According to vdW-DF, rock salt titanium(IV) carbide(110) surface (slab thickness = 15.3 Å) (remark: doubtful: it includes the strain energy of another functional's geometry) has an E_surf of 3.60 J/m^2. As measured, TiC (Fm-3m) has a mean surface energy of 1.19 J/m² (polycrystal).
According to WC, the (0001) surface of hcp Ru [P63/mmc] (8.6 Å film) (remark: doubtful: it includes the strain energy of another functional's geometry) has an E_surf of 3.03 J/m^2.